According to DFT-HSE06, complex of one oxygen vacancy and 2 hydrogen atoms near the a-HfO₂/a-InGa₃Zn₂O₈ interface (d_int = 0.2 Å (in a-HfO₂, from interface #1)) (remark: one site in one model) has a net spin moment, q = +2 of 0.00 Bohr magnetons. At the one-shot HSE06 on r²SCAN+rVV10 orbitals and geometries level, a free-standing (011) slab of polar orthorhombic (Pca21) HfO₂ with 8 cation layers (polar axis along c, 3 O per surface replaced by 2 F each, per 37 Å² cell) (remark: not checked against measurements; the k-mesh can miss a band edge) shows a depth of the bulk conduction band minimum below the vacuum level of the positive polar face of 2.88 eV and a χ (bulk CBM, P⁻ surface) of 4.03 eV. At the DFT-r2SCAN level, a Si vacancy complexed with interstitial H in α-quartz SiO₂ in No. 154 (charge +1, C1 symmetry, local vibrational mode: the highest of 3 found about its light atoms, mainly a stretch of O-H) (remark: further local modes may be missing; may depend on the cell's size and k-points) shows an anharmonic fundamental frequency in the independent-mode approximation of 3649 cm^-1, a ν_anh(0→2) of 7137 cm^-1, a ν_anh(0→1) with D replacing H of 2689 cm^-1, an anharmonic H/D frequency ratio of 1.357 and a relative anharmonic correction to the harmonic frequency of -4.1 %. According to LAK on r²SCAN geometries, a Zn atom (bonded to 3 O; to 4 O without the defect; 2.76 Å from the defect) at interstitial H (charge -1; as a hydroxyl; nearest metals Zn at 2.5 Å, Zn at 2.5 Å, In at 2.5 Å, Zn at 2.6 Å and Zn at 2.8 Å) in non-crystalline In-Zn oxide of metal composition In:Zn = 1:2 (remark: such values missed their lab check; a learned potential made the glass; metals trap two of the electrons, and in HSE06 such forms are almost never as stable as charge +1) has a C_Q (e²qQ/h) of ⁶⁷Zn of 18.4 MHz. At the DFT-r2SCAN level, the (100) surface plane of LiF in No. 225 (bulk cleaved between layers separated by 1.99 Å, 16.0 Å slab with Li and F in each outermost layer, after relaxation in the 1×1 cell, F lying 2.02 Å inward of the outermost atom) shows an outward displacement from the ideal bulk position of 0.00 Å, a displacement parallel to the surface from the ideal bulk site of 0.00 Å, a QTAIM atomic charge of -0.91 e and a nearest F–Li separation of 1.957 Å. According to HISS, a Re substitutional on Ga in InGaZnO₄ in No. 10 (cation-ordered cell, M = 2 μB at charge +2, M = 3 μB at charge +1) has a generalised configuration coordinate offset ΔQ between the +2 and +1 charge states of 3.62 amu^½ Å and a maximum ionic displacement between the +2 and +1 charge states of 0.21 Å. According to HSE06 on r²SCAN geometries, a Ga atom (bonded to 5 O at 1.84 to 2.13 Å) in non-crystalline In-Ga oxide of metal composition In:Ga = 1:2 (defect-free, melt-quenched sample 1) (remark: such values missed their lab check; a learned potential made the glass) has a ⁷¹Ga quadrupole coupling C_Q (eQV_zz/h) of -17.1 MHz. According to rev-vdW-DF2, substitutional H on the Se site in freestanding 2H-MoSe₂ monolayer has a most stable charge state for EF at midgap of 0.00 e. According to RPBE//rev-vdW-DF2, SiClI3 adsorbed on Ru/Si-terminated CsCl-type RuSi(110) (remark: the same calculation in rev-vdW-DF2 missed its lab check; some starts fell apart, so it may be short-lived) has an adsorption energy E_ads (negative = bound) of 0.19 eV and a formation energy w.r.t. HCl(g) + SiH₄(g) + HI(g) + H₂(g) of -2.21 eV. According to RPBE//rev-vdW-DF2, HCN/RhAl(110) with mixed Al/Rh termination (remark: the same calculation in rev-vdW-DF2 missed its lab check) has an adsorption energy E_ads (negative = bound) of -0.55 eV and a ΔEf (vs. CH₄(g), NH₃(g), H₂(g)) of 2.65 eV. At the RPBE ΔSCF on r²SCAN+rVV10 geometries level, TiN(111) with a mixed O/OH termination (O:OH = 2:1) filling all sites of the next N layer (remark: its lab check passed, but had no case like this; an idealized termination) shows a bulk N 1s binding energy (interior line, referenced to the Fermi level, calibrated to one measured line) of 397.22 eV. At the PBEsol ΔSCF on r²SCAN+rVV10 geometries level, a surface O atom (bonded to 3 Zr, and to Hf of the adsorbate; 1.2 Å below the adsorbate-free surface's top heavy atom) beside the adsorbed product of the step O-HfCl3* + H2O → O-HfCl2(OH)* + HCl (earlier: HfCl4 binds at O-H and loses Cl as HCl) on hydroxylated monoclinic ZrO2(-111), with 4.5 bridging OH per nm² (coverage 0.75 per nm²) (remark: its lab check passed, but had no case like this; the product may have lower forms) shows an O 1s BE (vs. E_vac of the adsorbate-free surface, one-point calibration to experiment) of 534.67 eV and an O 1s BE shift from the substrate signal of -0.16 eV. According to LAK on r²SCAN geometries, an O atom (neighbours Ga at 1.82 Å (which has 3 O), In at 2.14 Å (6 O), In at 2.17 Å (6 O); 2.98 Å from the defect) at an O vacancy (charge +1; the missing O was bonded to 1 In and 2 Ga; nearest metals Ga at 1.8 Å, Ga at 2.1 Å, In at 2.6 Å, Ga at 3.3 Å and Zn at 3.6 Å) in amorphous 3:2:1 indium-gallium-zinc oxide (remark: not checked against measurements; a learned potential made the glass; it may ionize in a larger cell; this form is never the stable one in HSE06) has a ¹⁷O isotropic hyperfine coupling constant of -41.9 MHz, a principal ¹⁷O hyperfine coupling constant of smallest magnitude of -33.8 MHz, a principal ¹⁷O hyperfine coupling constant of intermediate magnitude of -34.0 MHz and a principal ¹⁷O hyperfine coupling constant of largest magnitude of -57.8 MHz. According to optB88-vdW//rev-vdW-DF2, the reaction 5 Al(C2H5)3(g) + TiI4(g) → TiAl(s) + 4 Al(C2H5)2I(g) + 7/2 C2H4(g) + 7/2 C2H6(g) (remark: this method missed its lab check, putting depositions too far uphill) has an electronic contribution to the reaction energy of -0.01 eV, a reaction free energy at 200 °C with each gas at 1 bar of -3.22 eV, a reaction free energy at 300 °C with each gas at 1 bar of -3.86 eV and a reaction free energy at 400 °C with each gas at 1 bar of -4.48 eV. At the transition-state theory on r²SCAN+rVV10 level, the reaction OH* + iPrOH → OiPr* + H2O (iPrOH = isopropanol) on amorphous Al₂O₃ with 7.2 OH/nm² (in-plane cell area 1.11 nm², pressure of the gas 10 Pa) (remark: this method missed its lab check on sticking probabilities; one patch of a glass that a learned potential made; the slab has a lower form) shows an Arrhenius Ea of the reaction from the adsorbed state at 250 °C of 0.89 eV, a log₁₀ of the Arrhenius prefactor for the surface reaction starting from the adsorbed state, in s⁻¹, at 250 °C of 12.2, a log10 of the forward rate constant from the adsorbed state (s⁻¹) at 250 °C of 3.6, a log10 of the reverse rate constant in s⁻¹ at 250 °C of 8.4 and a log10 of the reaction probability per surface collision at 250 °C of -2.9. At the ωB97M-V//ωB97X-D3(BJ) level, the gas-phase dissociative electron attachment e⁻ + GeHMeCl2 → GeMeCl2⁻ + H (remark: not checked against measurements) shows a 0 K thermochemical threshold energy of 0.47 eV.